am-InGaZnO4, Ga atom (bonded to 4 O at 1.81 to 1.92 Å), quenched structure 1, no defects by HSE06 on r2SCAN geometries (remark: such values missed their lab check; a learned potential made the glass) -> C_Q (e²qQ/h) of ⁷¹Ga 15.0 MHz